First-principles data

Crystal  Symmetry  Case  Functional  Remark  Result
Ca₂Al₃Si₄  P2₁, #4  neutral native Si interstitial (Siᵢ), 36-atom supercell  AM05  -  near-Fermi-level density of states (DOS, window half-width ≈ 0.4 eV) 0.394 states/eV per atom
Cu₂Ni₃Sn₂  Cm, #8  (010) facet, 9.7-Å-thick slab  HISS  doubtful: it includes the strain energy of another functional's geometry  surface energy γ 1.17 J m-2